formula, space group, case, theory, result
Sc2In3Ga2N7, "I4mm, no. 107", -, DFT (r2SCAN), computed band gap 0.46 eV
Pd2Au8InSn, "P-1, no. 2", "-2.25% (001) biaxial strain, out-of-plane dimension fixed", DFT (r2SCAN), mean NN distance 2.779 angstrom; shortest Sn nearest-neighbour distance 2.773 angstrom; maximum first-shell Sn–neighbour separation r_max 3.007 angstrom